Calculated properties

Crystal, Space group, Theory, Result
HfTaNi2Ge4, "P4mm, no. 99", GGA-PBEsol, volume 15.0 Å³ per atom
ZnNi2Ga, P4/mmm, r2SCAN meta-GGA, energy of formation -0.32 eV per atom